First-principles data

DFT-HSE06 run on m-hafnia, Al substitutional on Hf paired with an Al substitutional on Hf (Al_Hf–Al_Hf), spin magnetic moments of 1 and 0 μB in charge states -1 and -2, respectively, metastable in charge state -1 (remark: one charge is never the lowest (negative U); the host also self-traps holes; such energies were too low in their lab check) finished: E_opt (vertical), hole photoionization to the valence band from charge -1 = 2.73 eV